Within HSE06, InGa5Al2As8 (C2) is found to have a calculated lowest direct band-gap energy E_dir of 1.408 eV and a directionally averaged hole effective mass (harmonic mean) of 0.163 m_0.

Within revTPSS, tetragonal HfPt2Y (P4/mmm) is found to have an avg. Fermi velocity vF of 4.537 10⁵ m/s.

tetragonal Lu2SnTe (I-42d) was studied in r2SCAN, where its electron band mass equals 1.00 m_0.

Within r2SCAN, cubic Ba2IrPtSe6 (Fm-3m) (under 6 GPa pressure) is found to have a unit-cell parameter a of 9.863 angstrom, a theoretical density of 7.862 g/cm³, an average distance from each atom to its closest neighbor of 2.666 angstrom, a smallest first-neighbour distance of platinum of 2.473 angstrom, a maximum first-shell Pt–neighbour separation r_max of 2.473 angstrom and a change in cell volume of -6.789 %.

tetragonal CoCuSn (I4mm) (under 8 GPa pressure) was studied in HSE06, where its DOS within ~0.2 eV of EF equals 0.269 states/eV per atom, its spin polarization around the Fermi energy equals -27.37 % and its maximum site-projected spin moment equals 1.945 μB.

Within MACE-MPA-0 (machine-learned potential), Sc3HfN4 (Cmmm) (-1% uniaxial strain along [001]) is found to have a strain-induced change in total energy of 1.555 meV atom⁻¹ and a uniaxial stress (tension positive) of -4.386 GPa.

SrNb2O6 (Pbcn) was studied in MACE-MPA-0 (machine-learned potential), where its formation enthalpy equals -3.0 eV/atom.

Cs5AuO2Te (P4/mmm) (+1.5% uniaxial strain along [001], other dimensions held) was studied in revTPSS, where its calculated energy band gap equals 1.4 eV.